Simulation summary

[r2SCAN meta-GGA] PbRbI2Br in #123: harmonic mean of the directional hole effective masses = 0.140 mₑ
[vdW-DF-cx] Heusler Co2VSi: volume = 11.0 Å^3/atom